Ni2CuAl4 (R3m) by PET-OMat-S (machine-learned potential) → elastic stiffness c44 47.06 GPa, Poisson's ratio from the Hill-averaged bulk and shear moduli 0.332, longitudinal wave speed c$_{L}$ in a polycrystal 5.928 km s⁻¹, isotropic aggregate V$_{S}$ 2.973 km s⁻¹, θ$_{D}$ from elastic constants 416.4 K
AgCu2Al2 (P4/mbm) by PET-MAD-S 1.6 (machine-learned potential) → elastic stiffness c44 61.79 GPa, Poisson's ratio from the Hill-averaged bulk and shear moduli 0.338, longitudinal wave speed c$_{L}$ in a polycrystal 4.827 km s⁻¹, isotropic aggregate V$_{S}$ 2.387 km s⁻¹, θ$_{D}$ from elastic constants 329.6 K